DFT results

Within HSE06, orthorhombic CuEr2KSe4 (space group No. 63) (remark: 4f levels left out) is found to have a theoretical direct band gap of 1.98 eV and a bandgap calculated with spin–orbit coupling (SOC) of 1.71 eV.